DFT results

| compound | space group | method | oxygen K-edge XANES linear dichroic signal [Mb] | energy of the first O K-edge peak below the conduction band minimum (BSE) [eV] |
|---|---|---|---|---|
| OF2 | Aea2 | BSE on r2SCAN | 18.18 | 8.6 |
| orthorhombic SO2 | Imm2, #44 | BSE on r2SCAN | 9.01 | 5.6 |
| monoclinic (NO)(PF6) | Pc, #7 | BSE on r2SCAN | 13.28 | 8.1 |
| monoclinic CuNOF4 | Cc, #9 | BSE on r2SCAN | 13.99 | 4.6 |
| monoclinic CuGaOS | P21/c, #14 | BSE on r2SCAN | 1.93 | -1.3 |
| triclinic Bi2NOF11 | P1, #1 | BSE on r2SCAN | 15.10 | 6.8 |
| triclinic SbNOF6 | P1, #1 | BSE on r2SCAN | 15.46 | 7.9 |